formula & symmetry & functional & remark & lowest optical phonon at the zone centre (negative if imaginary) [cm⁻¹] \\
\hline
monoclinic BaBi$_2$ & C2/m, #12 & DFT (PBEsol) & - & 27.98 \\
C16H22Br6F2As2Sn & P-1 & HSE06+D3(BJ) & - & 23.02 \\
HfTa2SiC3 & R3m & SevenNet-l3i5 (machine-learned potential) & - & 82.30 \\
cubic BaCrSe$_3$ & Pm-3m, #221 & PET-OMat-S (machine-learned potential) & not the ground state & -117.2 \\